Simulation summary

We ran DFT (LDA) on NbIrGa5 [No. 123] (at 10 GPa) and found that its density of electronic states g(E) within roughly 0.2 eV on either side of the Fermi level is 0.439 states/eV per atom.
We ran DFT-r2SCAN on Rh8CuNi [No. 123] and found that its R(589 nm) is 80.73 %, its refractive index at 589 nm is 2.118, its refractive index at 193 nm is 0.723 and its extinction coefficient k at 193 nm is 2.055.